- tetragonal zinc arsenide (P4₂/nmc, #137): rev-vdW-DF2 ΔHf -0.13 eV/atom; vs experiment: formation enthalpy = -136 kJ/mol
- tetragonal silver thiogallate: LAK ΔHf -0.73 eV/atom; vs experiment: formation enthalpy = -302.8 kJ/mol (298 K, EMF)